freestanding Hf0.5Zr0.5O2 membrane with (001) faces and 6 cation layers, derived from the tetragonal P42/nmc polymorph, indexed with a = 3.6 Å, b = 3.6 Å, c = 5.2 Å, alternating Hf/Zr planes, -3% in-plane biaxial strain, unpassivated / r2SCAN+rVV10 (remark: not checked against measurements) / tension-positive in-plane stress of the strain-matched bulk in the direction of the 4.91 Å cell edge: -20.02 GPa / yy component of the bulk stress tensor at equal strain (x along the 4.91 Å cell vector, z along the film normal, positive for tension): -19.99 GPa / σ_12 magnitude for bulk material strained to match the film (axis 1 along the 4.91 Å cell edge, axis 2 in-plane): 0.05 GPa / surface excess stress parallel to the cell edge of length 4.91 Å (positive values indicate tension): 3.92 N/m / tension-positive surface stress at right angles to the cell's 4.91 Å side: 3.98 N/m / absolute in-plane shear surface stress parallel to the 4.91 Å cell edge: 5.80 N/m